Calculated properties

We ran DFT-HSE06 on a Si dangling bond (backed by three C) with added O near the interface of nitrided SiO2 on the polar faces of 4H-SiC (0.7 Å into the 4H-SiC from interface 1, the Si face, (0001), of 4H-SiC against nitrided SiO2) (remark: one site in one model; one charge is only metastable; a lower structure may be missing; the passivant also bonds to other atoms; a nearby site is lower; a lower state of another sort isn't counted; this method missed its lab check) and found that its (+1/0) charge transition level above the VBM of 4H-SiC is -0.07 eV and its (+1/-1) charge transition level above the VBM of 4H-SiC is -0.19 eV.
We ran DFT-r2SCAN on a missing Si atom near the Al2O3/4H-SiC(0001) interface (5.9 Å into the 4H-SiC from interface 1, the Si face, (0001), of 4H-SiC against Al2O3, at a site bonded to 4 C) (remark: one site in one model; the defect moves or rebonds away from this site; the same calculation in HSE06 missed its lab check) and found that its (+2/+1) charge transition level above the VBM of 4H-SiC is 0.96 eV, its (+1/0) charge transition level above the VBM of 4H-SiC is 1.65 eV and its (0/-1) charge transition level above the VBM of 4H-SiC is 1.21 eV.